Simulation summary

Q: What does r²SCAN give for Ga2AsSb (R3m)?
A: The a-axis length is 4.178 angstrom, the cell parameter along the c axis is 40.93 angstrom, the volumetric mass density is 5.412 g/cc and the ⟨d_NN⟩ is 2.519 angstrom.